CCSD(T)//ωB97X-D3(BJ) predicts that the HOPO<sub>2</sub>OH⁻ + H dissociation channel of electron attachment to an isolated H<sub>3</sub>PO<sub>4</sub> molecule (parent molecule: phosphoric acid) (remark: not checked against measurements) has a thermodynamic threshold (T = 0 K) of 0.59 eV. B2GP-PLYP-D3(BJ)//ωB97X-D3(BJ) gives dissociative electron capture by gaseous WO<sub>2</sub>S to give WOS + O⁻ (remark: not checked against measurements; a ground state's spin is unsure) a thermodynamic threshold (T = 0 K) of 5.22 eV. r²SCAN-D4//ωB97X-D3(BJ) gives the gas-phase dissociative electron attachment e⁻ + SiH2(nPr) → SiH(nPr) + H⁻ (remark: not checked against measurements) a thermodynamic threshold (T = 0 K) of 2.43 eV. ωB97M-V//ωB97X-D3(BJ) gives GeF⁺ formation from gas-phase GeF<sub>2</sub> (e⁻ + GeF<sub>2</sub> → GeF⁺ + F + 2e⁻) (remark: not checked against measurements) a thermodynamic threshold (T = 0 K) of 13.06 eV.